Within GGA-PBE, trigonal Ge5C7 [P3m1] is found to have a formation energy of 0.76 eV/atom.